According to MS0, KNaCdSnS4 (space group I-4) has a hole mass (harmonic mean over directions) of 1.085 m_e.

At the LDA level, BaCaZnSe3 (barium calcium zinc selenide) (space group Cmcm) shows a hole mass (harmonic mean over directions) of 0.407 m_e.

According to r2SCAN+rVV10, PbTa2O6 (space group C2/m) (remark: doubtful) has a hole mass (harmonic mean over directions) of 0.716 m_e.

According to r2SCAN, CsGeIO6 (space group P312) (remark: doubtful) has a hole mass (harmonic mean over directions) of 2.867 m_e.

At the PBEsol level, LISe (space group I41/amd) (remark: doubtful) shows a hole mass (harmonic mean over directions) of 0.565 m_e.

At the r2SCAN+rVV10+SOC level, Pb3ZnSe4 (lead zinc selenide) (space group I-42m) shows a hole mass (harmonic mean over directions) of 0.496 m_e.

According to r2SCAN-L, ordered GaP0.25As0.5Sb0.25 (space group P-4m2) has a hole mass (harmonic mean over directions) of 0.105 m_e.

At the vdW-DF2 level, CsInS2 (space group R-3m) (remark: doubtful) shows a hole mass (harmonic mean over directions) of 0.597 m_e.

At the PBEsol level, La2Ga2TeSe3 (space group Pm) (remark: doubtful: the gap is so narrow that the bands may be inverted) shows a hole mass (harmonic mean over directions) of 0.282 m_e.

At the PBEsol level, NaPtO6I (space group P312) shows a hole mass (harmonic mean over directions) of 2.936 m_e, a shear modulus (Hill average) of 32.22 GPa, a Young's modulus (Hill average) of 82.37 GPa, an elastic constant C11 of 209.6 GPa and an elastic constant C12 of 99.96 GPa.

According to r2SCAN+D3(BJ)-ATM, Br2Cl2Li2Mg (space group Cmmm) (remark: doubtful) has a hole mass (harmonic mean over directions) of 0.893 m_e.

According to PBEsol, ordered In0.4Al0.6As (space group R3m) has a hole mass (harmonic mean over directions) of 0.135 m_e, a shear modulus (Hill average) of 33.44 GPa, a Young's modulus (Hill average) of 85.58 GPa, an elastic constant C11 of 115.5 GPa and an elastic constant C12 of 42.22 GPa.

According to r2SCAN, AgBrFr2I5Lu (space group I4mm) has a hole mass (harmonic mean over directions) of 0.603 m_e, a highest zone-centre vibration of the computed cell of 158.8 cm⁻¹ and an energy of mixing from Fr2LuAgBr6 and Fr2LuAgI6 in the Fm-3m structure of 4.184 meV/atom.

According to PBEsol, ordered AlP0.2As0.2Sb0.6 (space group Imm2) has a hole mass (harmonic mean over directions) of 0.216 m_e, a shear modulus (Hill average) of 32.77 GPa, a Young's modulus (Hill average) of 83.65 GPa, a Poisson's ratio (Hill average) of 0.276 and a Vickers hardness (empirical estimate) of 4.949 GPa.

At the PBEsol level, Li2SSe2Sn (space group Imm2) shows a hole mass (harmonic mean over directions) of 0.910 m_e, a shear modulus (Hill average) of 7.25 GPa, a Young's modulus (Hill average) of 20.19 GPa, a Poisson's ratio (Hill average) of 0.392 and a longitudinal speed of sound in a polycrystal of 3.301 km/s.

According to r2SCAN, BaSrAuP (barium strontium gold phosphide) (space group F-43m) has a hole mass (harmonic mean over directions) of 0.261 m_e.

At the GLLB-SC level, AsB3PSb (space group Cm) shows a hole mass (harmonic mean over directions) of 0.258 m_e.

According to r2SCAN, ordered Mg0.2Cd0.4Zn0.4Se (space group R3m) has a hole mass (harmonic mean over directions) of 0.373 m_e.

According to r2SCAN, ordered Rb1.5K0.5S (space group P-4m2) has a hole mass (harmonic mean over directions) of 2.787 m_e.

According to r2SCAN, ordered Cs0.5Rb0.5LiMgO2 (space group Cm) (remark: doubtful) has a hole mass (harmonic mean over directions) of 2.760 m_e.

At the r2SCAN+D3(BJ) level, Cs2ThBr2Cl3I (space group Fmm2) shows a hole mass (harmonic mean over directions) of 1.002 m_e and a highest zone-centre vibration of the computed cell of 282.6 cm⁻¹.

According to BEEF-vdW, RbAlSe2 (rubidium aluminum selenide) (space group R-3m) has a hole mass (harmonic mean over directions) of 0.585 m_e, a shear modulus (Hill average) of 22.54 GPa, a Young's modulus (Hill average) of 57.03 GPa, an elastic constant C11 of 71.07 GPa and an elastic constant C12 of 32.08 GPa.

At the PBEsol level, ordered Mg0.5Zn0.5SiSb1.5P0.5 (space group P1) shows a hole mass (harmonic mean over directions) of 0.159 m_e, a shear modulus (Hill average) of 27.25 GPa, a Young's modulus (Hill average) of 70.49 GPa, a highest zone-centre vibration of the computed cell of 429.4 cm⁻¹, an energy of mixing from MgZnSi2P4 and MgZnSi2Sb4 in the I-4 structure of 20.37 meV/atom and a Poisson's ratio (Hill average) of 0.293.

At the HISS+SOC level, F6InMgTlZn (space group F-43m) (remark: doubtful) shows a hole mass (harmonic mean over directions) of 1.238 m_e.

At the TASK level, Rb4ZnAs2 (rubidium zinc arsenide) (space group R-3m) shows a hole mass (harmonic mean over directions) of 2.558 m_e.

According to PBEsol, KNa2SbS2Se2 (space group Fmm2) has a hole mass (harmonic mean over directions) of 1.084 m_e, a shear modulus (Hill average) of 11.29 GPa, a Young's modulus (Hill average) of 27.93 GPa, a highest zone-centre vibration of the computed cell of 368.0 cm⁻¹, a Poisson's ratio (Hill average) of 0.237 and a longitudinal speed of sound in a polycrystal of 3.108 km/s.

According to LDA, BiCa2O6Sb (space group R3) (remark: doubtful) has a hole mass (harmonic mean over directions) of 1.951 m_e.

According to r2SCAN, Al4SnO8 (space group C2/m) has a hole mass (harmonic mean over directions) of 3.911 m_e and a highest zone-centre vibration of the computed cell of 872.9 cm⁻¹.

At the TASK level, ordered Cs0.5K0.5LiTe (space group P4mm) shows a hole mass (harmonic mean over directions) of 0.897 m_e.

At the PBEsol level, Sr2TlInBrCl5 (space group P1) (remark: doubtful: two programs disagree under PBEsol) shows a hole mass (harmonic mean over directions) of 3.994 m_e.

At the r2SCAN level, ordered LiCaAs0.5P0.5 (space group P-4m2) (remark: doubtful) shows a hole mass (harmonic mean over directions) of 2.008 m_e.

At the PBEsol level, KLi2F3 (potassium lithium fluoride) (space group I4/mmm) (remark: doubtful) shows a hole mass (harmonic mean over directions) of 2.060 m_e.